First-principles data

* BaAlBO4 [R3]: HSE ε_s 9.5
* LiCrPO4 [P2_1/m]: r²SCAN+U volume per atom 10.5 Å³/atom